Simulation summary

ScIn3O6 [R3], on the lattice of YIn3O6; r²SCAN (remark: without LO-TO splitting); highest zone-center phonon frequency: 570 cm⁻¹
YSc3In2N6 [P3m1]; r²SCAN; mean electron effective mass: 0.40 electron masses